First-principles data

vdW-DF2 gives MeSH adsorbed on bare Ir(111) (adsorbed without dissociation, 0.98/nm²) (remark: the same calculation in r2SCAN+rVV10 missed its lab check) an adsorbate binding energy Eb (more negative = stronger binding) of -0.96 eV.
PBEsol (partly with r²SCAN force constants) + T-matrix and Boltzmann transport gives a Ca-for-Sn substitution (Ca_Sn) in rutile SnO2 (q = -2, defect density 1×10²⁰ cm⁻³, without phonon-carrier scattering, orientational average) (remark: the same calculation in r2SCAN missed its lab check on dopants that give free carriers; the defect's scattering is probably a little low) a phonon thermal conductivity kph at 300 K for a Casimir length of 20 nm of 9.29 W/(m·K), a phonon thermal conductivity kph at 300 K for a Casimir length of 100 nm of 16.5 W/(m·K) and a phonon thermal conductivity kph at 300 K for a Casimir length of 1000 nm of 25.0 W/(m·K).
harmonic transition-state theory on r²SCAN+rVV10//rev-vdW-DF2 predicts that HfCl4* + H* → HfCl3* + HCl* on the Si-terminated HfSi(210) surface (b < c < a) (remark: the same calculation in rev-vdW-DF2 missed its lab check on barriers; a reactant or product has no intact minimum) has a log₁₀(k1/s⁻¹), forward step, per site with θ = 1 for each adsorbed reactant, T = 200 °C of -8.8, a log₁₀(k1/s⁻¹), forward step, per site with θ = 1 for each adsorbed reactant, T = 300 °C of -4.8 and a log₁₀(k1/s⁻¹), forward step, per site with θ = 1 for each adsorbed reactant, T = 400 °C of -2.0.
PBEsol predicts that L12 Rh3Nb (remark: not checked against measurements) has a ρ₀λ product (constant mean free path approximation) of 9.19 ×10⁻¹⁶ Ω m².
r²SCAN+rVV10 gives vacancy-compensated Sc-doped Pca2₁ Hf0.5Zr0.5O2, Sc on 6.25% of cation sites and vacancies on 1.56% of O sites (ε = +1% (biaxial), (111) film, Hf15Zr15Sc2O63 SQS supercell, uniform P reversal along the tetragonal-mediated path) a mean anion–cation relative displacement of 0.525 angstrom and an effective charge of an anion over its travel of -1.96 e.
optB88-vdW//r²SCAN+rVV10 predicts that the reaction Mo(PhEt)2 → C16H19Mo* + H* (by C-H scission, on the surface's metal atoms; Mo(PhEt)2 = bis(ethylbenzene)molybdenum) at a full inhibitor layer of butylphosphonic acid (bound by BuPO3H2 → PC4H10O3* + ½ H2; 5.6 per nm²) on pristine (100) surface of TiN (1.78 nm² periodic slab model) (remark: not checked against measurements; a surface atom is drawn up, over an unknown barrier; from a constrained structure, not a true saddle; its electronic state is in doubt) has a TS energy relative to separated reactants of 7.90 eV, an ETS − EIS, with the adsorbed state as initial state (IS) of 8.63 eV and a ΔETS, inhibited minus uninhibited surface, each at its best site of 8.00 eV.
HSE06 on r²SCAN+rVV10 geometries gives wurtzite AlN co-doped with Zn on 2.08% of cation sites and O on 2.08% of anion sites (σ = 0, Al47ZnN47O SQS (one configuration), homogeneous P reversal, wurtzite → h-BN-like → inverted wurtzite) (remark: not checked against measurements) a ΔEsw (switching barrier) of 223.4 meV per formula unit.
HSE06-D3(BJ)//r²SCAN+rVV10 gives the reaction MoO2Cl2 → MoO2Cl* + Cl* (dissociative adsorption) on bare MgO film surface, (100) orientation (1.41 nm² simulation cell) (remark: not checked against measurements) a pre-reaction adsorption energy, negative when bound of -2.01 eV.
rev-vdW-DF2 gives N2 adsorbed on Co/Si-terminated CoSi(100) a change in zero-point vibrational energy (ZPVE) upon adsorption of 0.06 eV, a sum of net atomic Bader charges over the adsorbate of -0.25 e, a ΔΦ upon adsorption (1 adsorbate per 1.17 nm²) of 0.16 eV and a top harmonic vibrational frequency of the adsorbed species of 2152 1/cm.
ωB97M(2)//PBE0-D3(BJ) predicts that the gas-phase reaction PH2(NH2) → PH + NH3 (remark: not checked against measurements) has a reaction enthalpy change, ΔH_rxn (298 K) of 195.1 kJ mol⁻¹.
LAK on r²SCAN geometries gives GaAs (F-43m) with S replacing 3.7% of the As atoms (8.1×10²⁰ cm⁻³) (neutral dopants in a periodic supercell, undoped r2SCAN lattice parameters, without SOC) (remark: the same calculation in HSE06 missed its lab check) a theoretical change in Eg on adding as many electrons to the undoped host in jellium of -0.008 eV.
HSE06 ΔSCF on r²SCAN+rVV10 geometries gives a C atom (bonded to 3 H and O) of intact adsorbed MeOH on hydroxylated monoclinic HfO2(-111), with 2.3 terminal OH and 2.3 bridging OH per nm² (coverage 0.76 per nm²) (remark: its lab check passed, but had no case like this) an EB(C 1s) (adsorbate-free surface E_vac = 0, calibrated to one experimental line) of 291.62 eV.
LDA gives a CaTiO3-based perovskite alloy with 1 Y on the Ti sublattice and 1 F on the O sublattice per 8 formula units (lowest-energy config. found, stress = 0, SG P1, pseudocubic a ≤ b ≤ c) (remark: not checked against measurements) a unit-cell edge length a of 3.810 angstrom, a lattice parameter b of 3.810 angstrom, a lattice constant c of 3.824 angstrom, a unit-cell volume per formula unit (V/Z) of 55.50 Å^3, a mean bridging-anion bond angle between neighbouring octahedra of 149.8 deg and a maximum absolute deviation of the lattice angles α, β, γ from 90° of 1.5 deg.
r²SCAN-D4//ωB97X-D3(BJ) gives the gas-phase dissociative ionization e⁻ + InF3(NHMe2) → InF3⁺ + HNMe2 + 2 e⁻ (remark: not checked against measurements) a 0 K thermochemical threshold energy of 14.23 eV.
r2SCAN gives cation-codoped polar orthorhombic ZrO2 containing Sr (3.12% of cation sites) and Mo (3.12% of cation sites) (stress-free, Zr30SrMoO64 SQS supercell, one configuration) (remark: not checked against measurements) a unit-cell edge length a of 5.308 angstrom, a lattice constant b of 5.086 angstrom and a c of 5.115 angstrom.
r2SCAN predicts that an O atom (bonded to 2 In and 2 Zn; 3.10 Å from the defect) at interstitial H (charge -1; as a hydroxyl; nearest metals Zn at 2.1 Å, In at 2.5 Å, In at 2.5 Å, In at 2.6 Å and In at 3.2 Å) in non-crystalline In-Zn oxide of metal composition In:Zn = 5:1 (remark: not checked against measurements; a learned potential made the glass; it may ionize in a larger cell; metals trap two of the electrons, and in HSE06 such forms are almost never as stable as charge +1; without the cell's charged background, about 0.2 eV higher per unit of positive charge; with the core hole its sign may differ) has an initial-state oxygen 1s core-electron binding energy minus its mean value in the film without defects of -0.11 eV and a defect-induced initial-state shift in the O 1s binding energy of the same atom of 0.01 eV.
optB88-vdW//rev-vdW-DF2 gives CHCCHCCH* → CHCCHCC* + H* on Al/Co-terminated CoAl(110) (remark: not checked against measurements) a ΔE_rxn (species adsorbed separately) of -0.03 eV.
LAK on r²SCAN geometries gives an O atom (bonded to 1 In and 2 Ga; 2.98 Å from the defect) at an O vacancy (charge +2; the missing O was bonded to 1 In and 2 Ga; nearest metals Ga at 2.1 Å, In at 2.3 Å, Ga at 2.8 Å, In at 3.4 Å and Ga at 3.4 Å) in amorphous In-Ga oxide (In:Ga = 3:1) (remark: such values missed their lab check; a learned potential made the glass; includes a lasting rearrangement of the glass) a NQCC C_Q for ¹⁷O of 3.26 MHz.
PBE0-D3(BJ)//ωB97X-D3(BJ) gives the gas-phase dissociation HfCl4(thf) → HfCl4 + THF (thf: tetrahydrofuran) (remark: not checked against measurements) a bond cleavage energy at 0 K of 0.90 eV.
optB88-vdW//r²SCAN+rVV10 predicts that the reaction Co(CO)3(NO) → Co(CO)2(NO)* + CO on amorphous Si3N4 with 4.3×10¹⁴ cm⁻² NH2 and 4.3×10¹⁴ cm⁻² NH (1.16 nm² periodic slab model) (remark: not checked against measurements; its edge-sharing tetrahedra may be unusually reactive; one patch of a glass that a learned potential made; the slab has a lower form) has a final-state energy with products adsorbed, relative to reactants at infinite separation of -0.10 eV, an energy of the separated products relative to the separated reactants of 0.17 eV and an energy of desorption of the volatile product of 0.27 eV.
rev-vdW-DF2 predicts that SiClF(a) → SiCl(a) + F(a) on the Si-terminated (10-12) face of TaSi2 (remark: not checked against measurements) has a ΔE_rxn (species adsorbed separately) of -0.29 eV.
DD-RSH-CAM gives a Pd-for-Al substitution (Pd_Al) in AlAs a shortest Pd–As bond length, q = -2 of 2.44 angstrom and a Δr(Pd) from the lattice site, q = -2 of 0.05 angstrom.
r2SCAN predicts that an added lanthanum atom in amorphous SiO2 with OH/Si = 1/6 (defect charge 0, energetically preferred site of each cell, arithmetic mean over cells) (remark: this method missed its lab check; the glass is a bond-switching model) has a nearest-neighbor distance of La of 2.21 angstrom.
rev-vdW-DF2 gives an adlayer of atomic Br on Mo/N-terminated β-Mo2N(001) (1.08 nm² cell) a work function of the adsorbate-covered surface at 8.3 per nm² of 5.63 eV, a mean Bader charge per adsorbate at 8.3 per nm² of -0.39 e, a work function of the adsorbate-covered surface at 9.3 per nm² of 5.61 eV, a mean Bader charge per adsorbate at 9.3 per nm² of -0.37 e, a work function of the adsorbate-covered surface at 11.1 per nm² of 5.13 eV and a mean Bader charge per adsorbate at 11.1 per nm² of -0.30 e.